| crystal | symmetry | case | method | E_vac − E_VBM [eV] |
|---|---|---|---|---|
| orthorhombic RbLiO(010) slab | Pnma | thickness t = 8.7 Å | WC | 2.39 |
| monoclinic InAl4As2Sb3(010) slab | Cm | thickness t = 6.4 Å | r²SCAN | 5.27 |